First-principles data

| compound | symmetry | theory | result |
|---|---|---|---|
| V$_{5}$O$_{20}$P$_{3}$ | No. 85 | HSE06 | theoretical minimum direct band gap 2.80 eV; ρ$_{calc}$ 3.03 g cm⁻³; formation energy ΔE$_{cp}$ relative to the most competing phases 5 meV per atom |
| HgZn4S5 | I-4 | HSE06 | theoretical minimum direct band gap 2.58 eV; theoretical band gap in the presence of spin-orbit coupling 2.55 eV |
| Sn$_{2}$Ca$_{6}$O | No. 225 | r2SCAN | theoretical minimum direct band gap 0.56 eV |
| ReLiO$_{4}$ | No. 110 | HSE06 | theoretical minimum direct band gap 5.85 eV |